Task: estimate the LDA result for the I_S defect in a sheet of GeS (1 in every 16 substituted).
Answer: vacuum work function 3.85 eV

Task: estimate the PBEsol result for the (010) surface of TiAl2 [Cmmm] (12.1 Å thick film).
Answer: DOS within ~0.2 eV of E_F 0.482 states/eV per atom

Q: What does r2SCAN give for the Cl_Se defect in a sheet of MoSSe (doped with 25% chlorine) (remark: doubtful)?
A: The M_tot per cell is 1 Bohr magnetons.

Task: estimate the PBEsol result for the (010) surface of CoNi2Al3 [P21/m] (8.0 Å film).
Answer: specific surface energy 1.93 J m-2